Calculated properties

## Zn2Cd2SeTe3 (R3m), -3.6% biaxial strain in the (0001) plane
MACE-MPA-0 (machine-learned potential) results
volume per atom: 30.0 Å³/atom